Simulation summary

[DFT (PBEsol)] SrZrTeO6 (P312): CBM effective mass = 0.55 mₑ
[DFT (LDA)] BGaN2 (Aem2, no. 39) (remark: doubtful): CBM effective mass = 0.67 mₑ
[hybrid DFT (HSE06)] In6Al3GaP10 (Pm): CBM effective mass = 0.16 mₑ
[DFT (LDA)] Ge4Se3Te (Pm, no. 6) (remark: doubtful): CBM effective mass = 0.27 mₑ
[DFT (LDA)] Pb3SSeTe (C2/m, no. 12), +2.4% biaxial strain parallel to (100) (remark: doubtful: the gap is so narrow that the bands may be inverted): CBM effective mass = 0.13 mₑ
[DFT (PBEsol)] GdSbO4 (P2/c): CBM effective mass = 0.40 mₑ
[DFT (r2SCAN)] LuScH4F2 (I4/mmm), on the lattice of LuAlH4F2: CBM effective mass = 0.65 mₑ
[r2SCAN+rVV10] C10H4F2O2Se (Pnma, no. 62): CBM effective mass = 2.40 mₑ
[HSE06+D3] C5H3I2N (Fmm2, no. 42), at 1 gigapascals: CBM effective mass = 0.78 mₑ
[DFT (LDA)] Cl4H2Si2 (P21/c, no. 14) (remark: doubtful): CBM effective mass = 1.34 mₑ
[OFR2] CaInAlSe4 (I-4), -1% biaxial strain in the (100) plane: CBM effective mass = 0.30 mₑ
[MS2] Ga4S2SeTe, freestanding sheet, uniaxial strain ε_xx = -0.75%, x ∥ shortest lattice vector (remark: doubtful): CBM effective mass = 0.35 mₑ
[rVV10] C6H6BIO2 (P-1), at 1 GPa: CBM effective mass = 1.68 mₑ
[GLLB-SC] LiZnCdGaSe4 (I-4): CBM effective mass = 0.17 mₑ
[hybrid DFT (HSE06)] SrPtF6 (Fm-3m), +3% biaxial strain in the (001) plane (remark: doubtful): CBM effective mass = 1.62 mₑ
[DFT (PBEsol)] BrCl5CrCs2K (I4mm, no. 107): CBM effective mass = 1.09 mₑ